Simulation summary

Task: estimate the DFT (PBEsol) result for rutile TiO2 with 1 Si for Ti in 8 formula units ((110) film clamped to the lattice of MoO2, space group Cm, the ideal rutile cell's axes a ≤ b) (remark: not checked against measurements; for one orientation of the dopants; undoped rutile TiO2 comes out much too soft; includes local shifts around the defects).
Answer: site-averaged Ti polar displacement δa 0.025 Å, b component of the average Ti polar displacement 0.025 Å and average Ti polar off-centering along c 0.008 Å

Q: What does DFT (PBEsol) give for rutile-structured TiO2 with 2 zinc substituted for titanium and 2 missing oxygen atoms per 8 formula units (lowest arrangement found, stress-free, space group P1, the ideal rutile cell's axes a ≤ b) (remark: not checked against measurements; the rutile cell is probably only metastable; undoped rutile TiO2 comes out much too soft; includes local shifts around the defects)?
A: The site-averaged Ti polar displacement δa is 0.003 Å, the b component of the average Ti polar displacement is 0.117 Å and the average Ti polar off-centering along c is 0.138 Å.

Q: What does DFT (PBEsol) give for a rutile cell of 8 TiO2 formula units with 2 Ti replaced with Ga and 1 O atom removed (lowest arrangement found, (001) film at 0% biaxial strain, space group P1, the ideal rutile cell's axes a ≤ b) (remark: not checked against measurements; functionals disagree on whether it's polar; undoped rutile TiO2 comes out much too soft; includes local shifts around the defects)?
A: The site-averaged Ti polar displacement δa is 0.074 Å, the b component of the average Ti polar displacement is 0.049 Å and the average Ti polar off-centering along c is 0.074 Å.

Q: What does DFT-LDA give for the 8-formula-unit anatase TiO2 supercell with 1 Si substituted for Ti ((001) film at -2% biaxial strain, space group P2, the ideal anatase cell's axes a ≤ b) (remark: not checked against measurements; includes local shifts around the defects)?
A: The site-averaged Ti polar displacement δa is 0.001 Å, the b component of the average Ti polar displacement is 0.001 Å, the average Ti polar off-centering along c is 0.000 Å and the P_ion (formal charges) is 0.4 μC/cm2.